First-principles data

[r2SCAN] Y6CP2Te3 in C2/m, No. 12: bare intraband plasma frequency ħω_p = 3.27 eV, minimum unscreened ħω_p over polarizations = 2.15 eV, first (lowest) plasmon energy = 1.21 eV, width of the transparent region above the plasmon frequency = 0.00 eV, solar-weighted absorptance of an optically thick sample = 65 %, visible light transmittance of a 10 nm film = 45 %